DFT results

Sb at the [1-10] Σ19 (116) symmetric tilt grain boundary in bcc Mo, most energetically favourable site, 1 impurity atom per 0.61 nm² | r2SCAN meta-GGA | shortest Sb-Mo distance from the solute 2.71 Å | Bader charge of the Sb solute -0.45 e | Voronoi volume of the Sb solute 20.0 Å³